First-principles data

## ordered W$_{0.2}$Mo$_{0.8}$ (C2/m), Ta substitutional on Mo (next to 6 Mo and 2 W), doped with 12.5% tantalum
r2SCAN+SOC results
average DOS within approximately ±0.4 eV of the Fermi level: 0.481 states/eV per atom